First-principles data

According to DFT-HSE06, TaBO4 (space group No. 88) has a calculated direct gap Eg^dir of 4.91 eV. According to r²SCAN+rVV10, Sn2SiS4 (space group P21/c) has a formation energy per atom of -0.62 eV atom⁻¹. According to DFT-r2SCAN, chalcopyrite AgFeSe2 (space group No. 122) has a calculated density of 5.56 g cm⁻³, an energy above the convex hull of competing phases of 9 meV/atom and a cohesive energy of 3.47 eV atom⁻¹. At the DFT-r2SCAN level, Si3H4 (space group P3) shows a mean atomic volume of 14.3 Å³/atom.